When YCoSi2 (space group P21/m) is calculated with r2SCAN meta-GGA, the 4d-projected electron count per Y site in the occupied bands is 2.3, the Y 4d-band center vs. E_F (occupied states) is -2.88 eV, the 3d-projected electron count per Co site in the occupied bands is 8.0, the Co 3d-band center vs. E_F (occupied states) is -2.24 eV, the 3p-projected electron count per Si site in the occupied bands is 2.9 and the Si 3p-band center vs. E_F (occupied states) is -3.85 eV. When Mn2Rh9Zn (space group P4/mmm) is calculated with r2SCAN meta-GGA, the 3d-projected electron count per Mn site in the occupied bands is 5.5, the Mn 3d-band center vs. E_F (occupied states) is -2.76 eV, the 4d-projected electron count per Rh site in the occupied bands is 8.3, the Rh 4d-band center vs. E_F (occupied states) is -2.70 eV, the 3d-projected electron count per Zn site in the occupied bands is 10 and the Zn 3d-band center vs. E_F (occupied states) is -7.06 eV. When La6PtBi2 (space group P-62m) is calculated with r²SCAN+rVV10, the 5d-projected electron count per La site in the occupied bands is 2.2, the La 5d-band center vs. E_F (occupied states) is -1.60 eV, the 4f-projected electron count per La site in the occupied bands is 0.1, the La 4f-band center vs. E_F (occupied states) is -1.42 eV, the 5d-projected electron count per Pt site in the occupied bands is 8.8 and the Pt 5d-band center vs. E_F (occupied states) is -3.55 eV. We ran r²SCAN+U on K2BiPuO6 (space group Fm-3m) and found that its 3p-projected electron count per K site in the occupied bands is 6.0, its occupied K 3p band centre relative to the VBM is -12.52 eV, its 6s-projected electron count per Bi site in the occupied bands is 1.7, its occupied Bi 6s band centre relative to the VBM is -8.36 eV, its 6p-projected electron count per Bi site in the occupied bands is 1.2 and its occupied Bi 6p band centre relative to the VBM is -4.34 eV. We ran r2SCAN meta-GGA on Sc6IrPd5 (space group Cmmm) and found that its 3d-projected electron count per Sc site in the occupied bands is 1.8, its Sc 3d-band center vs. E_F (occupied states) is -2.60 eV, its 5d-projected electron count per Ir site in the occupied bands is 8.1, its Ir 5d-band center vs. E_F (occupied states) is -3.04 eV, its 4d-projected electron count per Pd site in the occupied bands is 9.3 and its Pd 4d-band center vs. E_F (occupied states) is -3.72 eV. When C14H18N12NiO8 (space group P-1) is calculated with r²SCAN+rVV10, the 3d-projected electron count per Ni site in the occupied bands is 8.3, the occupied Ni 3d band centre relative to the VBM is -1.28 eV, the 2p-projected electron count per C site in the occupied bands is 2.4, the occupied C 2p band centre relative to the VBM is -6.02 eV, the 2p-projected electron count per O site in the occupied bands is 4.9 and the occupied O 2p band centre relative to the VBM is -4.02 eV. We ran r2SCAN meta-GGA on Ba8InGa2 (space group Imm2) and found that its 4s-projected electron count per Ga site in the occupied bands is 1.7, its Ga 4s-band center vs. E_F (occupied states) is -5.28 eV, its 4p-projected electron count per Ga site in the occupied bands is 3.4 and its Ga 4p-band center vs. E_F (occupied states) is -0.72 eV. We ran r2SCAN meta-GGA on AgIr2S4 (space group Fd-3m) and found that its 4d-projected electron count per Ag site in the occupied bands is 9.7, its Ag 4d-band center vs. E_F (occupied states) is -3.74 eV, its 5d-projected electron count per Ir site in the occupied bands is 7.5, its Ir 5d-band center vs. E_F (occupied states) is -2.78 eV, its 3p-projected electron count per S site in the occupied bands is 4.5 and its S 3p-band center vs. E_F (occupied states) is -4.07 eV. When K6Cu2O5 (space group C2/m) is calculated with r²SCAN+U, the 3p-projected electron count per K site in the occupied bands is 5.9, the occupied K 3p band centre relative to the VBM is -13.54 eV, the 3d-projected electron count per Cu site in the occupied bands is 9.2, the occupied Cu 3d band centre relative to the VBM is -3.72 eV, the 2p-projected electron count per O site in the occupied bands is 5.3 and the occupied O 2p band centre relative to the VBM is -1.76 eV. When TlSr2RuO6 (space group C2/m) is calculated with r2SCAN meta-GGA, the 6s-projected electron count per Tl site in the occupied bands is 0.7, the occupied Tl 6s band centre relative to the VBM is -6.42 eV, the 6p-projected electron count per Tl site in the occupied bands is 0.7, the occupied Tl 6p band centre relative to the VBM is -3.83 eV, the 4d-projected electron count per Ru site in the occupied bands is 5.5 and the occupied Ru 4d band centre relative to the VBM is -4.07 eV. When BaZr(BO3)2 (space group R-3) is calculated with r2SCAN meta-GGA, the 5p-projected electron count per Ba site in the occupied bands is 5.9, the occupied Ba 5p band centre relative to the VBM is -10.54 eV, the 4d-projected electron count per Zr site in the occupied bands is 1.8, the occupied Zr 4d band centre relative to the VBM is -3.66 eV, the 2p-projected electron count per B site in the occupied bands is 1.0 and the occupied B 2p band centre relative to the VBM is -4.31 eV. When SrCoNiGe2 (space group I-4m2) is calculated with r2SCAN meta-GGA, the 4p-projected electron count per Ge site in the occupied bands is 3.3 and the Ge 4p-band center vs. E_F (occupied states) is -3.05 eV.